DFT results

* NiLa₂P₂Se (space group P6̄m2): MACE-MPA-0 (machine-learned potential) atomic volume 31 Å^3/atom
* ordered Cs₀.₅Li₀.₅Te (space group P6₃/mmc): HSE06 hybrid DFT theoretical E_gap 0.8 eV